Formula	Symmetry	Case	Functional	Remark	Result
reaction AlCl* + H* → Al* + HCl* on Al/Cu-terminated η2-CuAl(001) (axes b < c < a)	-	-	rev-vdW-DF2	this method puts whole depositions too far uphill	reaction energy relative to isolated adsorbed species, without coadsorbate interactions 1.55 eV
W<sub>2</sub>C	P-31m	Sb diffusion by exchange with a vacancy, W sublattice, paired with V_W, rich limits at the elemental references or the onset of spontaneous vacancy formation, other compounds not considered	r2SCAN	this method missed its lab check; diffusion in real samples may be far faster	Q with thermal equilibrium vacancies (W-rich limit) 3.27 eV; Q with thermal equilibrium vacancies (C-rich limit) 3.23 eV
o-HfO<sub>2</sub>	Pca2<sub>1</sub>	N at the O position next to Al at the Hf position (N<sub>O</sub>–Al<sub>Hf</sub>), charge +1, spin 1/2, on the O site with 3 Hf at a mean 2.10 Å, about C1 symmetry, nucleus: Hf with 7 O at 2.05 to 2.27 Å, 3.06 Å from the atom with the most spin	PBEsol on HSE06 geometries	the electron may be partly the host's own; the isotropic part lacks core polarization	isotropic component of the ¹⁷⁷Hf hyperfine tensor 32.1 MHz; ¹⁷⁷Hf anisotropic hyperfine parameter b (A∥ = a + 2b) 2.81 MHz
amorphous HfO<sub>2</sub> on an amorphous InGa<sub>3</sub>Zn<sub>2</sub>O<sub>8</sub> substrate	-	Ga atom (bonded to 4 O at 1.84 to 1.90 Å; 2.0 Å from the defect's centre; 1.8 Å into the amorphous InGa3Zn2O8 from the interface) at C on O's site with added H (charge +7; 2.9 Å into the amorphous InGa3Zn2O8 from the interface) in a stack	PBEsol ΔSCF on HSE06 geometries	atoms' shifts narrowly missed their lab check; one small model of the interface; includes a wider rearrangement of the stack; an unsure alignment; atoms move off their sites	ΔE<sub>B</sub>(Ga 2p) referenced to the average line position inside the a-InGa<sub>3</sub>Zn<sub>2</sub>O<sub>8</sub> layer without the defect 1.30 eV; initial-state contribution to the Ga 2p core-level shift relative to the mean line position inside defect-free amorphous InGa<sub>3</sub>Zn<sub>2</sub>O<sub>8</sub> 1.24 eV; ΔBE(Ga 2p), final-state component, w.r.t. avg. BE inside defect-free a-InGa<sub>3</sub>Zn<sub>2</sub>O<sub>8</sub> 0.06 eV
protolytic ligand substitution of Ti(CH<sub>3</sub>)Cl<sub>3</sub>(g) with (CH<sub>3</sub>)<sub>3</sub>CNH<sub>2</sub>(g) that produces Ti((CH<sub>3</sub>)<sub>3</sub>CNH)Cl<sub>3</sub>(g) and releases CH<sub>4</sub>(g)	-	-	ωB97M-V//ωB97X-D3(BJ)	this method missed its lab check on transition metals' reaction enthalpies	enthalpy of reaction at 298 K -116.3 kJ/mol; Gibbs free energy change for the reaction at 100 °C and 1 bar -104.1 kJ/mol; Gibbs free energy change for the reaction at 200 °C and 1 bar -99.8 kJ/mol; Gibbs free energy change for the reaction at 300 °C and 1 bar -95.3 kJ/mol; Gibbs free energy change for the reaction at 400 °C and 1 bar -90.5 kJ/mol
Ru	P6<sub>3</sub>/mmc	foreign Co atom on the (0001) crystal face, one Co adatom attached every 8.1 Å along the close-packed, square-faceted A step, on unreconstructed vicinal (01-19) with alternating A and B steps an average of 10.5 Å apart	RPBE on rescaled PBEsol geometries	-	atomic magnetic moment of cobalt 1.7 μB
gas-phase ion-pair formation e⁻ + GaCl2(iPr-amd) → GaCl2⁻ + iPr-amd⁺ (rearranged) + e⁻	-	iPr-amd: N,N'-diisopropylacetamidinato	r2SCAN-D4//ωB97X-D3(BJ)	not checked against measurements	0 K thermochemical threshold energy 6.81 eV
alpha-Al2O3	R-3c	interstitial Ag, charge +1, atom: Ag with 6 O at 2.17 to 2.18 Å and 2 Al at 2.25 to 2.26 Å, part of the defect	HSE06 ΔSCF on r2SCAN geometries	such values missed their lab check, which had only other elements; metastable, as the same atoms form a lower defect	Ag 3d core-level binding energy shift relative to substitutional Ag on the Al site in charge state -2 2.94 eV
amorphous LaAlO3	-	reaction La-O + HCl → La-Cl + H-O of one molecule with one La-O bond, at one 2.67 Å bond picked as typical, with the attacked La bonded to 7 O, and the leaving O to 1 Al and 3 La at angles of 100°, 102° and 103° to the bond	r2SCAN on r2SCAN+rVV10 geometries	the same calculation in r2SCAN+rVV10 missed its lab check on reaction energies; a learned potential made the glass; other bonds change too; the search is unsure in glasses with a metal; the molecule falls apart with no barrier; includes a lasting rearrangement of the glass	ΔE<sub>rxn</sub> (vs. free molecule + empty glass, negative = favourable) 0.89 eV
the aqueous oxidation of the Si-H bond of Si(SiH3)2F-H (a cluster model of silicon) by ClO⁻	-	3 further explicit waters, etchant at 1 mol/L, multistep oxidation	r2SCAN-D4/SMD//B3LYP-D4	this method missed its lab check; no saddle was found, so a constrained structure stands in for it	activation free energy from the separated reactants to the first transition state (Si–O bond formation) at 25 °C 36.6 kJ/mol
fivefold-coordinated site on ScF<sub>3</sub>(100)	-	ligand transfer F* + Si(CH3)3(NMe2) → NMe2* + SiF(CH3)3, which hands NMe2 to a top Sc atom (originally bonded to 5 F), 1.62 nm² surface cell	HSE06-D3(BJ)//r2SCAN+rVV10	not checked against measurements; the product has a lower form	reaction energy from the separated reactants to the separated products 0.80 eV; product desorption energy 1.25 eV
unsupported (112) nanosheet comprising 8 cationic layers of t-Hf<sub>0.5</sub>Zr<sub>0.5</sub>O<sub>2</sub> (P42/nmc)	-	indexed using lattice parameters 3.6, 3.6 and 5.2 Å, alternating planes of hafnium and zirconium, uptake of 1 NH<sub>3</sub> per 37 Å² cell on each face	PBEsol on r2SCAN+rVV10 geometries	not checked against measurements; it may have no barrier to the lower form; sensitive to the arrangement of H; only metastable	unsigned vacuum potential jump ΔV<sub>vac</sub> between opposite faces 0.15 eV